DFT results

| crystal | symmetry | system | functional | remark | density of states within about 0.4 eV of the Fermi energy [states/eV per atom] |
|---|---|---|---|---|---|
| Ga2Al5P4Bi3 | No. 160 | - | optB86b-vdW | - | 0.127 |
| Cu4Al | No. 198 | +3% equibiaxial strain in (001), other strain components zero | LAK | doubtful | 0.279 |